Calculated properties

Within HSE06, H interstitial (H_i) near the interface, o-HfO$_2$(100) on a-SiO$_2$ (within amorphous SiO$_2$, 6.4 Å off interface 1, attached to 1 O in charge state q = +1, to 1 Si in charge state q = -1) (remark: one site in one model; its depth differs with its charge; this method missed its lab check; includes rebonding) is found to have a mass-weighted displacement ΔQ between charge states +1 and -1 of 9.2 amu^½ Å.
the reaction SiH4* → SiH3* + H* on Si-terminated Mo3Si(110) precovered with 17.7 Si per nm² (1.35 nm² cell) was studied in harmonic transition-state theory on RPBE//rev-vdW-DF2 (remark: the saddle has no imaginary mode on a rigid slab; the search may have missed a lower arrangement of the layer), where its log10 γ at 300 °C, γ = reaction probability per gas-surface collision equals -12.0.
A Ga atom (bonded to 5 O; to 4 O without the defect; 3.17 Å from the defect) at an O vacancy (charge +2; the missing O was bonded to 1 Ga and 2 Zn; nearest metals Zn at 2.1 Å, Ga at 2.1 Å, Zn at 2.9 Å, In at 2.9 Å and Ga at 3.1 Å) in a-InGaZnO$_4$ (cooling rate 3 K/ps) was studied in r2SCAN (remark: such values missed their lab check; a learned potential made the glass; includes a lasting rearrangement of the glass), where its nuclear quadrupole coupling constant C_Q of ⁷¹Ga equals 19.2 MHz and its asymmetry parameter of the nuclear quadrupole interaction equals 0.19.
Within rev-vdW-DF2, the band of the bend of OH bonded to Hf and Si (one mode per cell) at the reacting site before the step O-HfCl3* + H → O-HfCl2* + HCl (earlier: HfCl4 binds at O-H and loses Cl as HCl) on α-cristobalite SiO$_2$(101) slab bearing 4.9 single silanols (≡Si-OH) per square nanometer of surface (in-plane cell area of 1.6 nm²) (remark: not checked against measurements) is found to have an integrated IR absorption intensity per cell, polarised along the surface normal of 100 km/mol.
Within ωB97M-V/C-PCM//B3LYP-D4, the aqueous cleavage of the Si-Si bond of SiF3-Si(OH)3 (a cluster model of silicon) by water (3 further explicit waters, in pure water, associative path) (remark: this method missed its lab check; the change with temperature is unreliable) is found to have a log10 of the per-bond transition state theory rate in s⁻¹ at 80 °C in pure H2O of -2.3 and a log10 of the per-bond transition state theory rate in s⁻¹ at 160 °C in pure H2O of -1.2.
A nearest-neighbor N$_{\mathrm{S}}$–Nb$_{\mathrm{Mo}}$ pair in 2H-molybdenum disulphide (2H, expt. lattice constants, q = -1, Cs defect symmetry) was studied in HSE06, where its ⟨d(N–Mo)⟩ over 2 Mo neighbors of the defect N equals 1.995 angstrom.
O$_2$ on m-ZrO$_2$($\bar{1}$11) bearing 2.3 singly coordinated OH, 2.3 bridging OH and 2.3 molecular H$_2$O per nm² (molecularly adsorbed at 0.75 per nm²) was studied in ωB97M-V//r2SCAN+rVV10 (remark: not checked against measurements), where its E$_{ads}$ (negative for stable adsorption) equals -0.21 eV.
the reaction Ti(CH3)2Cp2* → Ti(CH3)Cp2* + CH3* on N/Ti-terminated TiN(100) was studied in r2SCAN+rVV10//rev-vdW-DF2 (remark: the same calculation in rev-vdW-DF2 missed its lab check; the barrier may be too low, as DFT didn't follow the whole path), where its barrier height from the adsorbed reactant to the transition state equals 0.21 eV and its transition-state energy relative to the gas-phase reactant equals -0.86 eV.
N on O's site near the interface of SiO2 on the polar faces of Al0.25Ga0.75N (5.5 Å into the amorphous SiO2 from interface 2, the N face, (000-1), of Al0.25Ga0.75N against SiO2, at a site bonded to 2 Si) was studied in HSE06 (remark: one site in one model), where its net spin magnetic moment in charge state +1 equals 0.00 μB, its nearest-neighbor distance of the N atom, to O, charge state +1 equals 1.427 angstrom and its IAO partial charge on N (charge state +1) equals -0.69 e.
Within r2SCAN on HSE06 geometries, a defect pair of substitutional vanadium on the Si site and a native C interstitial in 4H-silicon carbide [P6$_3$mc] (4H polytype, charge 0, spin 1/2, on the quasi-cubic site of Si, about Cs symmetry, nucleus: Si with 4 C at 1.84 to 1.90 Å, 3.13 Å from the atom with the most spin, mean of 2 alike) is found to have a Voronoi spin population of the atom of 0.004 electrons.
Within r2SCAN, vacancy-mediated migration of Y in trigonal diniobium nitride [P$\bar{3}$1m] (substituting for Nb, as a complex with a vacant Nb site) (remark: not checked against measurements) is found to have a solute–vacancy binding enthalpy at 0 K (positive when the pair is bound) of 0.12 eV.
Within HISS, a silicon vacancy close to the interface between a SiO$_2$ overlayer and 4H-SiC(11$\bar{2}$0) (at a depth of 6.8 Å in the 4H-SiC from interface 1, site bound to 4 C) (remark: one site in one model; a metastable level in HSE06; the defect moves or rebonds away from this site; the same calculation in HSE06 missed its lab check) is found to have a defect level (+1/-1) above E$_V$ of 4H-SiC of 2.28 eV.
Re_i in amorphous W$_{39}$Si$_{23}$N$_{38}$ (starting positions at the largest voids, after relaxation, mean over sites) was studied in RPBE on r2SCAN geometries (remark: not checked against measurements; a learned potential made the glass; the glass settled further at some sites), where its E$_{sol}$ vs. bulk Re equals 0.94 eV.
Within rev-vdW-DF2, Ru(acac)2(CO)2 adsorbed on Ru(0001) precovered with 4.4 C2H5 per nm² (1.59 nm² cell, acac: acetylacetonate) (remark: the layer rearranges into a higher form than its reference, and a lower one may exist; the search may have missed a lower arrangement of the layer) is found to have a q$_{ads}$ (Bader) of -1.38 e, a work function shift upon adsorption of -0.19 eV and a maximum harmonic vibrational wavenumber of the adsorbate of 3108 1/cm.
Within r2SCAN, a nearest-neighbor Mn$_{\mathrm{Ga}}$–O$_{\mathrm{N}}$ pair in wurtzite gallium(III) nitride [P6$_3$mc] (most stable configuration of each charge state) (remark: not checked against measurements) is found to have a lowest eigenvalue of the elastic dipole tensor in charge state 0 (positive for lattice expansion) of 4.0 eV, an intermediate eigenvalue of the elastic dipole tensor in charge state 0 (positive for lattice expansion) of 4.4 eV and a largest eigenvalue of the defect force-dipole tensor at charge 0 (positive when the defect expands the lattice) of 5.1 eV.
Within LDA on r2SCAN+rVV10 geometries, a freestanding (111)-oriented ZrO$_2$ thin film 6 cation layers thick, cut from the ferroelectric orthorhombic Pca2_1 phase (c-polarized, +P face with 1 extra OH⁻ and −P face with 1 extra H⁺, doped 2 Gd for Zr with 1 O vacancy per 46 Å² cell, dopants central) (remark: not checked against measurements; the doped film is only metastable) is found to have a ΔE$_{sol}$ (host + bixbyite Gd$_2$O$_3$ → doped host + monoclinic ZrO$_2$) of 0.045 eV per Gd.
the gas-phase ligand-exchange reaction HfH$_3$(CH$_3$O) + AlH$_3$ → HfH$_4$ + AlH$_2$(CH$_3$O) was studied in transition-state theory with Eckart tunneling on ωB97M-V//ωB97X-D3(BJ) (remark: not checked against measurements; in ωB97M-V at 300 °C it's limited by the products' separation, so only an upper bound; overstated, as the saddle lies below the reactants; the pair may be trapped as a complex), where its log10 of the ratio of reaction rate to collision rate at 100 °C in the high-pressure limit equals -12.0, its log10 of the ratio of reaction rate to collision rate at 200 °C in the high-pressure limit equals -9.5, its log10 of the ratio of reaction rate to collision rate at 300 °C in the high-pressure limit equals -7.8 and its log10 of the ratio of reaction rate to collision rate at 400 °C in the high-pressure limit equals -6.6.
Fe_i in amorphous HfO$_2$ (charge state q = +1, electron chemical potential at midgap, average over the cells' most stable sites) was studied in r2SCAN+rVV10 on r2SCAN geometries (remark: not checked against measurements; a learned potential made the glass; the glass settled further in some cells), where its E$_{sol}$ vs. bulk Fe equals 0.98 eV and its E$_{sol}$ (ref. free Fe atom) equals -3.91 eV.
Ar trapped at a vacancy of C in WC [P-6m2] (Ar next to 6 W and 8 C, including the vacancy's formation, Ar taken from Ar gas, removed C referred to the pure element) was studied in RPBE on rescaled r2SCAN geometries (remark: not checked against measurements), where its E$_{sol}$ (no ZPE) equals 11.69 eV and its ΔE$_{sol}$ (with r2SCAN ZPE correction) equals 11.75 eV.
monolayer GeTe in the SnS structure (zero polar displacement, variable-cell relaxed) was studied in PBEsol (remark: not checked against measurements; the gap closes, so it's sensitive to the k-mesh), where its total energy with respect to the polar structure equals 8.58 meV per 4-atom cell.
An In atom (neighbours O at 2.10, 2.12, 2.17 and 2.32 Å; H at 1.77 Å; nearest metal In at 2.98 Å; 1.77 Å from the defect) at an O vacancy with one H 2.8 Å away (charge -1; as H on metal; the missing O was bonded to 3 In; the metals nearest to the vacant site are In at 1.4 Å, Zn at 2.0 Å, Zn at 2.4 Å, In at 2.5 Å and Zn at 3.2 Å) in amorphous oxide of In and Zn in the atomic ratio 2:1 was studied in LAK on r2SCAN geometries (remark: such values missed their lab check, which had only other elements; a learned potential made the glass; the structure isn't a minimum in HSE06; it may ionize in a larger cell; metals trap two of the electrons, and in HSE06 such forms are almost never as stable as charge +1), where its indium-115 quadrupolar coupling C_Q equals -344 MHz and its asymmetry parameter of the nuclear quadrupole interaction equals 0.04.
Within dielectric-dependent r2SCAN hybrid on r2SCAN geometries, Sb_Ge at the 90° Shockley partial in cubic germanium [Fd$\bar{3}$m] (Burgers vector 1/6⟨112⟩, line along ⟨110⟩, glide plane (111), core structure: glide set, with the single-period reconstruction, one defect per 16.1 Å of line) (remark: the same calculation in r2SCAN missed its lab check in Si; an electronic state is unsure) is found to have an E$_b$ to the dislocation (E$_b$ > 0 attractive), E$_F$ at midgap, q$_{core}$ = -1, q$_{bulk}$ = +1 of 0.36 eV.
Within rev-vdW-DF2, atomic oxygen on Ir(100) (oxygen in the energetically favored site, area density 1.7 nm⁻²) (remark: this method missed its lab check on pure metals; the real surface reconstructs, unlike this one) is found to have an E$_{ads}$(O) vs. H$_2$O(g) − H$_2$(g) (exothermic if < 0) of 0.40 eV.
Within HSE06, a nearest-neighbor Be$_{\mathrm{B}}$–H$_{\mathrm{i}}$ pair in c-boron arsenide (most stable configuration of each charge state) (remark: the pair may not be bound; not checked against measurements) is found to have an ε(0/-2) − E$_v$ of 1.51 eV, a pressure coefficient of the (0/-2) transition level relative to the valence band maximum of 8 meV/GPa and a ∂(E$_{CBM}$ − ε(0/-2))/∂P of -14 meV/GPa.